DFT results

HISS run on interstitial Li near the interface of amorphous SiO2 on amorphous InGaZnO4, 0.7 Å into the amorphous SiO2 from interface 2, bonded to 3 O at charge +1 (remark: one site in one model; shallow levels aren't counted) finished: equilibrium charge state over the entire bandgap of amorphous InGaZnO4 = 1 e